Calculated properties

[r2SCAN] Ag at the Σ11 (332)[1-10] symmetric tilt grain boundary in bcc Mo, substituting for Mo 2.5 Å from the boundary plane, one solute atom per 0.93 nm² (remark: this method missed its lab check): E_seg vs. substitutional solute in bulk Mo (E_seg < 0: segregation favored) = -0.81 eV